1. tetragonal Mo-Ru-Al compound MoRu5Al4 in P4/mmm, Al-site Si (8-fold site), 1 in 16: r2SCAN meta-GGA a-axis lattice constant 2.983 Å, lattice constant c 15.17 Å, average distance from the dopant site to its 8 nearest neighbors 2.541 Å, atomic volume change ΔΩ/Ω_0 -0.444 %
2. trigonal Hf5TaC4N2 in P-3m1, Hf-site Zr (site 3 of 3), 1 in 15: r2SCAN meta-GGA a-axis lattice constant 3.243 Å, lattice constant c 15.81 Å, average distance from the dopant site to its 6 nearest neighbors 2.310 Å, atomic volume change ΔΩ/Ω_0 0.230 %